First-principles data

formula & space group & method & atomic volume [Å3/atom] \\
\hline
RuTi₂ & No. 139 & DFT (r2SCAN) & 15 \\